Calculated properties

Within PET-OMAD-S (machine-learned potential), an atomically thin sheet of TiGeS₂Se₂ (remark: doubtful: the cell and its end members may not have kept one structure) is found to have an energy of mixing from TiSSe and GeSSe as such sheets of 38.33 meV/atom.